Calculated properties

At the PBEsol level, potassium gold phosphide (K5AuP2) (space group #166) (remark: without LO-TO splitting) shows a highest-frequency Γ mode without LO–TO splitting of 309 1/cm.
According to vdW-DF-C09, Au3Ni5 (space group I-4m2) (no spin) has an electronic density of states near the Fermi level (within about 0.4 eV) of 2.000 states/eV per atom.